Computed values

Crystal & Symmetry & System & Functional & Result \\
\hline
SnWSSe3 & Pm, #6 & - & LDA & density of states within about 0.2 eV of the Fermi level 0.266 states/eV per atom \\
LaPtGaN & P4/nmm, #129 & - & MN12-L & density of states within about 0.2 eV of the Fermi level 0.289 states/eV per atom \\
V3B4 & Immm, #71 & +3% axial strain in the [001] direction & LDA & density of states within about 0.2 eV of the Fermi level 0.429 states/eV per atom \\
ordered LaTe0.5S0.5 & R-3m, #166 & - & HSE & density of states within about 0.2 eV of the Fermi level 0.237 states/eV per atom; mean Fermi velocity 4.331 10⁵ m/s \\
BaWPO6 & P312, #149 & - & GGA-PBEsol & density of states within about 0.2 eV of the Fermi level 0.317 states/eV per atom; shear modulus (Hill average) 46.64 GPa; Young's modulus (Hill average) 123.3 GPa; elastic constant C11 263.0 GPa; elastic constant C12 140.0 GPa; elastic constant C13 54.08 GPa \\
Ru2CoNiAl4 & P4mm & on the lattice of Ru2PtNiAl4 & r²SCAN & density of states within about 0.2 eV of the Fermi level 0.527 states/eV per atom; shear modulus (Hill average) 99.80 GPa; Young's modulus (Hill average) 246.6 GPa; elastic constant C11 255.1 GPa; elastic constant C12 99.71 GPa; elastic constant C13 97.71 GPa \\
CaLaZn & I4mm, #107 & -1.6% axial strain in the [100] direction & vdW-DF-C09 & density of states within about 0.2 eV of the Fermi level 0.765 states/eV per atom; mean Fermi velocity 3.187 10⁵ m/s; energy relative to the unstrained cell 0.810 meV/atom; uniaxial stress, positive in tension -0.765 GPa \\
NiCo2 & Fd-3m, #227 & - & LDA & density of states within about 0.2 eV of the Fermi level 1.680 states/eV per atom; spin polarisation near the Fermi level -68.88 %; largest spin moment on one atom 1.663 μB \\
Cu8Ge & I4/mmm & at 5 GPa & GGA-PBEsol & density of states within about 0.2 eV of the Fermi level 0.285 states/eV per atom \\
Ir8Fe & I4/mmm, #139 & - & LDA & density of states within about 0.2 eV of the Fermi level 0.969 states/eV per atom; spin polarisation near the Fermi level 6.89 %; largest spin moment on one atom 1.945 μB \\
Ge2TeSe6 & P-31m, #162 & - & r²SCAN+D3(BJ) & density of states within about 0.2 eV of the Fermi level 0.114 states/eV per atom \\
CaFeO2 & P4/mmm & - & r²SCAN & density of states within about 0.2 eV of the Fermi level 0.294 states/eV per atom; mean Fermi velocity 3.651 10⁵ m/s; spin polarisation near the Fermi level -65.97 %; largest spin moment on one atom 3.372 μB \\
MoCo4Al5 & P4/mmm, #123 & - & LDA & density of states within about 0.2 eV of the Fermi level 0.660 states/eV per atom \\
Pt7Cu & Fm-3m, #225 & - & LDA & density of states within about 0.2 eV of the Fermi level 1.131 states/eV per atom \\
MoMnFeZn & F-43m & -4.5% biaxial strain in the (001) plane & LDA & density of states within about 0.2 eV of the Fermi level 1.102 states/eV per atom; mean Fermi velocity 1.953 10⁵ m/s; spin polarisation near the Fermi level -40.42 %; largest spin moment on one atom 0.493 μB \\
Ta2W3Mo2 & R-3m, #166 & - & SCAN & density of states within about 0.2 eV of the Fermi level 0.396 states/eV per atom \\